At the r²SCAN on r²SCAN+rVV10 geometries level, an F atom (in F5Mo; bonded to Mo; one of 5 alike) of the adsorbed product of the step MoF6 → MoF5* + F* on bare (111)-oriented platinum surface (at a coverage of 0.94/nm²) (remark: the program warned about the relaxation's electronic state; the product may have lower forms; a charge-transfer final state, so the main line may lie higher) shows a net Bader charge of the core-ionized fluorine atom, core-hole charge included of 0.04 e and a Bader electrons gained by the adsorbate upon core-hole creation (overestimates the charge transfer) of 0.86.

At the r²SCAN on HSE06 geometries level, Rh on C's site in C [Fd-3m] (charge 0, spin 1/2, about C3v symmetry, nucleus: C with 4 C at 1.48 to 1.55 Å, 4.34 Å from the atom with the most spin, mean of 3 alike) shows a net unpaired spin inside the atomic Voronoi polyhedron of 0.016 electrons.

At the ωB97M-V//r²SCAN+rVV10 level, SiH₂Cl₂ adsorbed on GaN(0001) with 3/4 ML F (three F per four top Ga atoms) (molecularly adsorbed at 0.95 per nm²) (remark: not checked against measurements; the slab has an unscreened polarization field; at best metastable, as a reacted form is lower in r2SCAN+rVV10; a bond of the surface opens) shows an E_slab+ads − E_slab − E_ads,free of -1.25 eV.

At the rev-vdW-DF2 level, an ordered monolayer of the thiol C6H6S (R-SH → RS* + H*, R = phenyl, H* on a surface anion) on bare anatase TiO₂(101) slab (5.17 molecules per square nanometre, with 2 in the computational cell) (remark: not every molecule is bonded to the surface; protons moved, so the layer isn't quite the equation's product) shows a mean molecule–substrate bond count of 0.5 per molecule and a distance from the adsorbed molecule's S to the surface Ti it is bonded to of 2.38 Å.

At the rev-vdW-DF2 level, PF₃-covered Rh(100) (slab area 1.16 × 10⁻¹⁴ cm² per cell) shows an eΦ at an adsorbate coverage of 0.9 per nm² of 5.51 eV, a layer-averaged Bader charge of the adsorbates at a surface density of 0.9 nm⁻² of 0.04 e, an eΦ at an adsorbate coverage of 1.7 per nm² of 5.60 eV, a layer-averaged Bader charge of the adsorbates at a surface density of 1.7 nm⁻² of 0.05 e, an eΦ at an adsorbate coverage of 2.6 per nm² of 5.68 eV and a layer-averaged Bader charge of the adsorbates at a surface density of 2.6 nm⁻² of 0.06 e.

At the HSE06 level, polar orthorhombic HfO₂ (space group Pca2_1) with 9.38% of the cations replaced by Sc and 9.38% by V (zero stress, one Hf₂₆Sc₃V₃O₆₄ special quasirandom structure (SQS)) (remark: not checked against measurements) shows a calculated Eg (counting any defect levels) of 3.3 eV.

At the ωB97X-D3(BJ) level, gaseous NbO(OH)(OiPr)2 (name: hydroxodiisopropoxooxoniobium) shows a center-to-ligand d_min(Nb–O) of 1.702 Å, a largest Nb–O separation between centre and ligand of 1.915 Å, a minimum O-Nb-O angle of 109 degrees and a largest O–Nb–O bond angle of 110 degrees.

According to a mean-field microkinetic model on rev-vdW-DF2 (worse than guessing on published processes), thermal ALD of Ni on Ni(111) from NiCp(NO), then H2 (doses: 10 Pa for 2 s then 100 Pa for 10 s, with 5 s purges) (remark: this model missed its lab check; may miss an oxide, with no Hubbard U; the model has no sink for the precursor's carbon, so any that stays limits growth; no growth of Ni, with solid Ni3N (which is unstable to its elements at 300 °C, and so stands for an impure film) favoured; that may be false, as this functional puts deposition too far uphill) has a net Ni loading per cycle at T = 100 °C of 0.00 atoms/nm².